First-principles data

| crystal | system | theory | remark | core-level C 1s binding energy (from the vacuum level of the adsorbate-free surface, calibrated to one measured line) [eV] | core-level C 1s binding-energy shift (relative to the substrate's own line) [eV] |
|---|---|---|---|---|---|
| diamond(111) slab whose top C atoms each bear a single H | C atom (in C3H9Si; bonded to 3 H and Si; one of 3 alike) of the adsorbed product of the step C-H* + SiMe3(NMe2) → C-SiMe3* + HNMe2, θ = 1.14 nm⁻² | HSE06 ΔSCF on r2SCAN+rVV10 geometries | its lab check passed, but had no case like this; the product may have lower forms | 288.36 | 0.13 |